Simulation summary

[optB88-vdW on rev-vdW-DF2 geometries] unmodified RuAl (110) surface, ordered monolayer of the alkyne C20H38 (R-C≡CH → RCC* + ½ H2, R = octadecyl), packing density 3.19 molecules/nm², 2 per supercell (remark: not checked against measurements; r2SCAN+rVV10's magnetism here may be an artefact; noisy by about 0.05 eV): substrate workfunction (WF) before SAM deposition = 4.92 eV
[r2SCAN on r2SCAN+rVV10 geometries] Ir(111)-(2×2) with 0.25 ML of O in fcc sites, surface Ir atom (bonded to 9 Ir, and to F of the adsorbate; 1.3 Å below the adsorbate-free surface's top heavy atom) beside intact adsorbed CF3, adsorbed at an areal density of 0.98/nm² (remark: a bond of the surface opens): initial-state Bader charge of Ir (no core hole) = 0.09 e, net Bader charge of the core-ionized iridium atom, core-hole charge included = -0.07 e
[RPBE//rev-vdW-DF2] reaction Rh(EtCp)(chd)* + O* → Rh(cyclo[CH2CHCHCHCHCH])(EtCp)* + OH* on Rh(111) precovered with 7.6 O per nm², 1.57 nm² cell, chd: 1,3-cyclohexadiene (remark: the layer has a lower arrangement that the search missed; the search may have missed a lower arrangement of the layer; it binds differently on the clean surface; the clean surface's cell may differ in width): TS energy shift, covered minus clean surface, gas-referenced = -0.38 eV
[r2SCAN meta-GGA] hexagonal Re in No. 194, Zr diffusion by exchange with a vacancy, replacing rhenium, with a rhenium-site vacancy as its partner: Bader charge of Zr in the lowest-energy configuration = 1.36 e, local magnetic moment on Zr in the most stable configuration = 0 μB, relaxation volume in the lowest-energy state = 1.0 Å^3, minimum Zr-Re distance in the ground state = 2.60 Å
[r2SCAN meta-GGA] Mn substituting for Al at the Σ5 (210)[001] symmetric tilt grain boundary in CsCl-type NiAl, substituting on the most compressed Al site, one solute atom per 0.73 nm² (remark: not checked against measurements): segregation energy E_seg (zero: solute substituting in bulk NiAl, negative: bound) = 0.01 eV
[LAK on r2SCAN geometries] a-InGaZnO4 (low density, 5.53 g/cc), Zn atom (bonded to 4 O; 3.42 Å from the defect) at an O vacancy with one H 2.6 Å away (charge -1; as H on metal; the missing O was bonded to 2 In and 1 Zn; the metals nearest to the vacant site are In at 1.5 Å, In at 1.9 Å, Zn at 3.3 Å, Zn at 3.4 Å and Zn at 3.5 Å) (remark: such values missed their lab check; a learned potential made the glass; the structure isn't a minimum in HSE06; metals trap two of the electrons, and in HSE06 such forms are almost never as stable as charge +1): ⁶⁷Zn quadrupolar coupling constant C_Q = -14.3 MHz
[transition-state theory with Eckart tunneling on CCSD(T)//ωB97X-D3(BJ)] abstraction reaction B(CH3)3 + Cl → B(CH2)(CH3)2 + HCl in the gas phase (remark: this method's rates of abstraction were about tenfold off measurements; a lower saddle may exist; overstated, as the saddle lies below the reactants): log10(k_∞/cm³ molecule⁻¹ s⁻¹) at 100 °C = -10.4, log10(k_∞/cm³ molecule⁻¹ s⁻¹) at 200 °C = -10.5, log10(k_∞/cm³ molecule⁻¹ s⁻¹) at 300 °C = -10.6, log10(k_∞/cm³ molecule⁻¹ s⁻¹) at 400 °C = -10.6
[ωB97M-V/SMD//B3LYP-D4] H2O2/NH3-mediated oxidation of the Si-Si bond of SiH(OSiH3)(SiH3)-SiH3 (cluster model for native silicon oxide) in water, stepwise oxidation mechanism, with 3 additional explicit waters, etchant as a preformed complex at 1 M (remark: this method missed its lab check): ΔG‡ component at 25 °C from the electronic energy in vacuum = -5.0 kJ mol⁻¹, implicit solvation term in ΔG‡ (25 °C) = -15.3 kJ mol⁻¹, contribution of the zero-point energy change to the free energy of activation at 25 °C = 8.8 kJ mol⁻¹, finite-temperature enthalpy correction to the Gibbs free energy barrier (without ZPVE) at 25 °C = -1.4 kJ mol⁻¹, entropic component of the activation free energy (−TΔS, 25 °C) = 61.4 kJ mol⁻¹
[TASK on r2SCAN geometries] CdS:Br (wurtzite, P63mc) with Br_S on 6.25% of the S sublattice, 1.2×10²¹ cm⁻³, ordered doping with neutral centers, lattice parameters constrained to undoped r2SCAN+rVV10 values, excluding spin-orbit coupling (remark: not checked against measurements): free-electron-to-donor ratio n/N_D = 1
[HISS] oxygen vacancy near the interface of (0001)-oriented GaN with Al2SiO5, 3.0 Å into the amorphous Al2SiO5 from interface 1, the Ga face, (0001), of GaN against Al2SiO5, total charge +1, reaction: H in the O vacancy → the vacancy + H on a nearby anion (remark: one path at one site in one model; not checked against measurements): forward barrier height = 2.23 eV
[rev-vdW-DF2] TS for inward diffusion of S at Si-terminated IrSi(011), axes b < a < c, 1.3 S atoms/nm², between its most stable site on the surface and that up to 2.15 Å deep (remark: a whole plane shifted sideways, so it may depend on the slab's size; the saddle leads to a state with a displaced host atom): Δz of S from the topmost clean-surface atoms (positive outward) = -1.62 Å, shortest d(S–Si) = 2.19 Å, shortest d(S–Ir) = 2.24 Å, S Bader charge = -0.87 e
[transition-state theory on rev-vdW-DF2//r2SCAN+rVV10] clean Si0.5Ge0.5(100) p(2×2) with asymmetric dimers, etch step NF3(g) → F (on 1 Si) + NF2 (on 1 Ge) (NF3 breaking its N-F bond), 1.22 nm² supercell (remark: not checked against measurements; one random arrangement of the alloy): decadic logarithm of the barrier-crossing frequency per vacant site in s⁻¹ from the gas at 1 Torr and 25 °C = 3.3, decadic logarithm of the barrier-crossing frequency per vacant site in s⁻¹ from the gas at 1 Torr and 250 °C = 3.0, decadic logarithm of the barrier-crossing frequency per vacant site in s⁻¹ from the gas at 1 Torr and 600 °C = 3.0, decadic logarithm of the barrier-crossing rate constant in s⁻¹ from the adsorbed state at 25 °C = 11.9
[r2SCAN ΔSCF on HSE06 geometries] a-SiO2/a-InGaZnO4 stack (model 2), Si atom (bonded to 4 O at 1.61 to 1.64 Å; 6.1 Å from the defect's centre; 1.1 Å into the amorphous SiO2 from the interface) at an O vacancy with added H (charge +3; 0.6 Å into the amorphous InGaZnO4 from the interface) in a stack (remark: atoms' shifts narrowly missed their lab check; one small model of the interface; includes a wider rearrangement of the stack; atoms move off their sites; the passivant doesn't stay bonded at the defect; the frozen core made Si's shifts 12% too large in test molecules): ΔE_B(Si 2p) relative to the same atom in the defect-free system = 0.91 eV
[dielectric-dependent r2SCAN hybrid on r2SCAN geometries] cubic Si in No. 227, Ru on an interstitial site at the Shockley partial with a 90° angle between Burgers vector and dislocation line, Burgers vector 1/6⟨112⟩, line along ⟨110⟩, glide plane (111), core structure: glide set, with the single-period reconstruction, one defect per 15.4 Å of line (remark: the same calculation in r2SCAN missed its lab check): segregation energy to the dislocation for charge state 0, sign chosen so that positive means attraction = 1.14 eV
[r2SCAN molecular dynamics] initially clean Al(111) surface with F at a coverage of 21.8 × 10¹⁴ cm⁻², recoil ejection of F from the surface, one trajectory with 9.782 eV imparted along the outward normal to the topmost atom, F, held to the surface by 2 F-Al bonds, 0.83 nm² surface cell at 0 K (remark: the fragment may still share charge with the slab where its flight was stopped): height of the F atom above its initial position at 5.53 fs = 0.54 Å, height of the F atom above its initial position at 11.71 fs = 1.07 Å, height of the F atom above its initial position at 17.67 fs = 1.51 Å, height of the F atom above its initial position at 26.07 fs = 2.04 Å, height of the F atom above its initial position at 36.06 fs = 2.57 Å, height of the F atom above its initial position at 45.71 fs = 3.01 Å
[transition-state theory on rev-vdW-DF2//r2SCAN+rVV10] β-Si3N4(0001) terminated with 6.0 NH2 and 6.0 NH groups per nm², reaction N-H* + N-InMe2* → (N)2InMe* + CH4 (later ligand exchange; following N-H* + InMe3 → N-InMe2* + CH4; the grafted In is bonded to one N and two NH2 of the surface), 1.50 nm² surface cell (remark: r2SCAN+rVV10 missed its lab check on barriers): log₁₀[k(100 °C)/s⁻¹] for the barrier-crossing step = -1.9, log₁₀[k(200 °C)/s⁻¹] for the barrier-crossing step = 1.2, log₁₀[k(300 °C)/s⁻¹] for the barrier-crossing step = 3.2, log₁₀[k(400 °C)/s⁻¹] for the barrier-crossing step = 4.7
[DD-PBE0] V_O in amorphous In-Zn-O (In:Zn = 1:2 at. ratio), site-averaged value (remark: a learned potential made the glass; not checked against measurements; leaves out sites that trap nothing, so probably too deep for the whole film; some of its traps are shallow in r2SCAN, and may ionise in a larger cell): (2+/0) transition level below the conduction band = -0.01 eV
[LAK on r2SCAN geometries] amorphous In-Ga-Zn oxide (In:Ga:Zn = 5:1:3), O atom (bonded to 2 In and 2 Zn; 3.38 Å from the defect) at an O vacancy (charge 0; the missing O was bonded to 4 In; nearest metals In at 1.8 Å, In at 1.9 Å, In at 1.9 Å, In at 3.6 Å and In at 3.7 Å) (remark: such values missed their lab check; a learned potential made the glass; the sign means little, as η is near 1): ¹⁷O quadrupole coupling C_Q (eQV_zz/h) = -1.27 MHz
[HSE06 hybrid DFT] ferroelectric LiNbO3, Ti(i) (remark: a lower state may be missing; less sure for a partly filled d or f shell; the host's gap is unsure; the guest may have taken a host atom's site; this method missed its lab check): (3+/2+) triple donor level below the conduction band = 0.82 eV
[RPBE on r2SCAN+rVV10 geometries] (111)-oriented polar orthorhombic HfO2 (space group Pca2_1) between short-circuited (0001)-oriented ruthenium electrodes, 6 cation planes thick, hcp Ru strained to fit the film, abrupt single-domain model, polarization counted from cubic fluorite, with 1/2 O added and 1/2 H added for each outermost cation at its top interface, at the top electrode (remark: the same calculation in r2SCAN+rVV10 missed its lab check; includes any change in the interface's bonding): Φ_n(P away from electrode) − Φ_n(P toward electrode) = 0.16 eV
[rev-vdW-DF2] α-cristobalite SiO2(101) with 4.9 single silanols per nm², band of the bend of OH bonded to Si (mixed with the Si-O stretch of OH bonded to Si; motion of the slab's own bonds; the higher in wavenumber of 2 such; 2 modes per cell) at the reacting site after the step Y-O-H* + HfCl4 → Y-O-HfCl3* + HCl (earlier: YCp3 binds at O-H and loses Cp as CpH, then H2O replaces the grafted group's Cp with OH, releasing CpH (twice)), 1.6 nm² cell (remark: not checked against measurements; one OH had gained or lost an atom beforehand, which the equation doesn't show; the product may have lower forms): integrated IR absorption intensity per cell, polarised along the surface normal = 23 km/mol
[r2SCAN on HSE06 geometries] 4H-SiC in P63mc, As on Si's site next to B on C's site, 4H polytype, charge +1, spin 1/2, on the quasi-cubic site of C and the quasi-cubic site of Si, about C1 symmetry, nucleus: C with 4 Si at 1.89 to 1.91 Å, 3.07 Å from the atom with the most spin, mean of 2 alike (remark: probably depends on the cell's size): N↑ − N↓ in the atom's Voronoi cell = 0.091 electrons
[PBEsol on r2SCAN geometries] cubic CoSi2 in No. 225, Zn hopping between interstitial positions (remark: not checked against measurements): migration energy for three-dimensional diffusion = 2.79 eV, dissolution energy of Zn at the rate-limiting saddle point (reference: bulk zinc) = 4.22 eV
[optB86b-vdW] bilayer of GaSe-type GaInS2 (S-In-Ga-S from the bottom) on HfSe2 sliding from AbC AbbA to AbC BccB stacking, bottom-up stacking notation, uppercase anions, strained into a commensurate 1×1 cell (remark: not checked against measurements; sensitive to the choice of valence shells): interlayer binding energy (in AbC AbbA stacking) = 20.90 meV/Å², sliding energy barrier per cell from AbC AbbA stacking = 22.82 meV per unit cell, area-normalized sliding barrier for sliding away from AbC AbbA stacking = 1.898 meV/Å², activation energy for interlayer sliding from AbC BccB stacking = 7.67 meV per unit cell, peak interlayer shear stress (out of AbC AbbA stacking) = 397 MPa
[r2SCAN-D4/SMD//B3LYP-D4] acid-mediated hydrolysis of the silicon–chlorine bond by aqueous H3O⁺ on a halogen-etched silicon surface modeled as a Si(SiH3)3–Cl cluster, etchant 1 mol dm⁻³, 1 additional explicit solvent water, direct route with no adduct (remark: this method missed its lab check; a structure keeps a stray imaginary mode; with so few waters the separated reactants lie too high, so the etchant seems too reactive): G_rel of the product complex (25 °C, reference: infinitely separated reactants) = 80.6 kJ mol⁻¹
[HISS + transition-state theory with a kT/h prefactor] Si3≡Si• dangling bond near the HfSiO4/Si(001) interface, 0.6 Å into the Si from interface 1, the upper (001) face of Si against HfSiO4, total charge +1, reaction: Si-H → bare Si + H in a nearby bond (remark: one path at one site in one model; the same calculation in HSE06 missed its lab check): log10 k_r (s⁻¹, ZPE-corrected, T = 125 °C) = -0.1, log10 k_r (s⁻¹, ZPE-corrected, T = 400 °C) = 5.5
[ωB97M-V/C-PCM//B3LYP-D4] Si(SiH3)3–Cl + HF reaction in water (Si–Cl cleavage, cluster model of Si following a halogen etch), plus 6 explicit H2O, etchant conc. 1 M, proceeding associatively (remark: this method missed its lab check; the change with temperature is unreliable; rough, as its top isn't a saddle): log10 k (Eyring, per bond, k in s⁻¹, 80 °C, 1 M etchant) = 5.9
[HSE06 on r2SCAN geometries] amorphous Ga-Zn oxide (Ga:Zn = 1:1), Ga atom (bonded to 4 O; 3.50 Å from the defect) at an O vacancy (charge 0; the missing O was bonded to 1 Ga and 2 Zn; nearest metals Ga at 1.4 Å, Zn at 1.5 Å, Zn at 1.8 Å, Ga at 3.3 Å and Ga at 3.4 Å) (remark: such values missed their lab check; a learned potential made the glass): ⁷¹Ga NMR quadrupolar coupling parameter C_Q = 26.9 MHz
[r2SCAN+rVV10//rev-vdW-DF2] the reaction Ti(N(CH3)2)2Cl2* + H* → Ti(N(CH3)2)2Cl* + HCl* on Si-terminated C49-TiSi2(021) (axes a < c < b) (remark: the same calculation in rev-vdW-DF2 missed its lab check): E_TS − E_IS, with the reactants adsorbed separately as the initial state = 1.58 eV
[a mean-field microkinetic model on optB88-vdW//rev-vdW-DF2 (worse than guessing on published processes)] Ru deposition on an Ru(0001) substrate by thermal ALD with sequential exposures to Ru(CO)5 and then N2H4, doses: 10 Pa for 2 s then 100 Pa for 10 s, with 5 s purges (remark: this model missed its lab check; the model has no sink for the precursor's carbon, so any that stays limits growth; unlimited, CVD-like growth from an endless supply of gas): net growth per cycle (GPC) of Ru at 100 °C = 5.5 atoms/nm²
[ωB97M-V/SMD//B3LYP-D4] second intermediate in the aqueous cleavage of the Si-O bond of SiF3-OZr(OH)3 (a cluster model of a silicate of Zr) by H3PO4, 3 further explicit waters, etchant at 1 mol/L, associative path; at this point: adduct: Wiberg bond index (WBI) for the Si-O bond to the departing group = 0.49, IAO atomic charge at the Si centre = 2.03 e, intrinsic atomic orbital (IAO) charge of the departing oxygen = -0.81 e
[PBEsol on HSE06 geometries] monoclinic ZrO2 in No. 14, nearest-neighbor F(i)–F(O) pair, charge -1, spin 1/2, on the O site with 3 Zr at a mean 2.09 Å, about C1 symmetry, nucleus: Zr with 7 O at 2.07 to 2.32 Å, 3.37 Å from the atom with the most spin (remark: not checked against measurements): quadrupole interaction constant eQV_zz/h for zirconium-91 = -17.3 MHz